tetragonal Pd₂CuSn (P4/mmm, no. 123), neutral Cu_Sn, 32-atom supercell, referenced to the pure elements by rMS-RPBEl (remark: doubtful: it includes the strain energy of another functional's geometry) -> energy of formation 0.7 eV
tetragonal NaAgIn₂Te₄(100) (I4̄2m, no. 121), 12.8 Å thin film by HSE -> surface energy γ 0.5 J/m²
SrIn8 (I4/mmm), (100) surface, 4.9 Å film by GGA-PBEsol -> work function φ 4.2 eV
TaNbMoP3 (Amm2), (010) surface, 4.9 Å film by GGA-PBEsol (remark: doubtful: the cells may differ in a second way, such as a distortion that only some of them made, so their differences needn't come from the stated change) -> work function φ 4.5 eV
Pd₇Cu₅, thin (100)-oriented layer, ~7 Å thick ({10-10} of the parent hexagonal lattice), outermost Cu replaced by Li by GGA-PBEsol -> work function φ 4.6 eV
cubic BaLaAl₂O₆ (Fm3̄m, no. 225), K_La, on 1 of 4 sublattice sites by SevenNet-l3i5 (machine-learned potential) -> substitutional energy 7.7 eV
trigonal NbVP (P31m, no. 157), neutral Vac_Nb, 27-atom supercell, referenced to the pure elements by r²SCAN -> energy of formation 2.9 eV
NaCl-type BaPo(110), 10.0 Å thin film by r²SCAN -> E_vac − E_CBM 2.3 eV
La8Ru3Pt2 (P-1), neutral Ru vacancy (6-fold site), 26-atom cell by EV93 -> density of states N(E) averaged over approximately E_F ± 0.4 eV 0.830 states/eV per atom
tetragonal Ag₂Cu(001) (P4/nmm, no. 129), 11.1 Å thin film by r²SCAN -> density of states N(E) averaged over approximately E_F ± 0.2 eV 0.278 states/eV per atom
Heusler LiNi₂Ge, neutral V_Ge, 32-atom simulation cell by r²SCAN -> density of states N(E) averaged over approximately E_F ± 0.4 eV 0.565 states/eV per atom
Cu3Au-type MnNi₃ by HSE -> density of states N(E) averaged over approximately E_F ± 0.4 eV 0.367 states/eV per atom, spin polarization near the Fermi level -39.71 %, largest local magnetic moment (spin contribution) 3.944 Bohr magnetons [lab value: ordered moment = 3.2 μB (for Mn, ordered alloy)]
tetragonal IrIn₈O₈ (I4/mmm, no. 139), Pb_In (site 2 of 2), on 1 of 16 sublattice sites by GGA-PBEsol -> density of states N(E) averaged over approximately E_F ± 0.4 eV 0.270 states/eV per atom, net spin magnetisation per cell 0.000 Bohr magnetons, largest local magnetic moment (spin contribution) 0.000 Bohr magnetons
HfTiSe4 (Imma), neutral F interstitial, 24-atom cell by GGA-PBEsol (remark: doubtful) -> net spin magnetisation per cell 0.384 Bohr magnetons, largest local magnetic moment (spin contribution) 0.088 Bohr magnetons
orthorhombic BaLaGeSn (Amm2, no. 38) by r²SCAN -> volume per atom 33 Å³/atom
ScCo4Al8 (I4/mmm), neutral Sc-on-Co antisite, 26-atom cell, from the pure elements by LDA (remark: doubtful: it includes the strain energy of another functional's geometry) -> energy of formation 1.5 eV
triclinic CuWO₄(110) (P1̄, no. 2), 3.4 Å thin film by GGA-PBEsol (remark: not the ground state) -> E_vac − E_CBM 6.5 eV
2H-WSe₂, Li_W, on 1 of 18 sublattice sites by r2SCAN+D3(BJ) (remark: doubtful) -> substitutional energy 3.0 eV
Rb2Co2NiS4 (Fmmm) by LDA -> largest local magnetic moment (spin contribution) 0.885 Bohr magnetons
rhombohedral Hf₂GaN(112̄0) (R3m, no. 160), 9.5 Å thin film by r2SCAN+D3(BJ)-ATM (remark: doubtful: it includes the strain energy of another functional's geometry) -> surface energy γ 2.2 J/m²
orthorhombic In₃GaAl₃As₇ (Imm2, no. 44), neutral V_Al (site 3 of 3), 28-atom supercell, referenced to the pure elements by PET-MAD-S 1.6 (machine-learned potential) -> energy of formation 4.2 eV
tetragonal TiSiC₂ (P4̄m2, no. 115) by HSE12s -> computed minimum direct band gap 1.032 eV
orthorhombic InAl₂NP₂(100) (Imm2, no. 44), 9.4 Å thin film by r2SCAN+D4 -> surface energy γ 1.1 J/m²
tetragonal BaCa₃Pd(100) (I4mm, no. 107), 11.4 Å thin film by rVV10 -> work function φ 2.8 eV
La2Ni3Si2, (001) film, about 12 Å thick (on the ordered crystal's own axes), with Pd for the outermost Ni by optB88-vdW -> work function φ 4.0 eV
Mo2S3Te (Pmc21), sheet, 1 layer by r2SCAN+rVV10 -> cleavage energy 0.4 J/m²
tetragonal Mg₂HgZnSe₄(100) (I4̄2m, no. 121), 11.9 Å thin film by r²SCAN -> ionization energy 5.9 eV
hexagonal Ba₅Bi₃ (P6₃/mcm, no. 193) by r²SCAN -> a-axis lattice constant 10.27 Å, c lattice constant 7.975 Å [lab value: a = 10.13, c = 7.79 Å (Mn5Si3 type, X-ray diffraction)]
monoclinic YRuO₄(001) (P2₁/c, no. 14), 10.8 Å thin film by r²SCAN -> surface energy γ 1.2 J/m²
trigonal Ni₂AuInSb(112̄0) (P3m1, no. 156), 8.5 Å thin film by LDA -> density of states N(E) averaged over approximately E_F ± 0.2 eV 0.540 states/eV per atom
A15 Nb₃In, Zn_Nb, on 1 of 24 sublattice sites by PET-OMAD-S (machine-learned potential) -> substitutional energy 0.1 eV
triclinic RbSb₂Se₄(001) (P1̄, no. 2), 9.3 Å thin film by HISS+SOC -> ionization energy 5.8 eV